We ran HSE06 on Cu1 P2 Si1 [I-42d, #122] (on the lattice of CuGeP2) and found that its frequency of the lowest Γ-point optical mode (negative values denote imaginary frequencies) is 105.3 1/cm.
We ran r2SCAN on ordered Sn0.5Ge0.5Se2 [I-4, #82] and found that its frequency of the lowest Γ-point optical mode (negative values denote imaginary frequencies) is 50.51 1/cm, its κl,avg (300 K) is 2.161 W/mK, its phonon thermal conductivity perpendicular to the c-axis at room temperature is 1.851 W/mK and its mean κ_lat of the monoisotopic crystal at room temperature is 2.202 W/mK.